At the PET-OMat-S+D3(BJ) (machine-learned potential) level, triclinic S3SeTeZn5 (space group P1) shows an energy of mixing from Zn5S3Se2 and Zn5S3Te2 in the C2 structure of 3.953 meV/atom.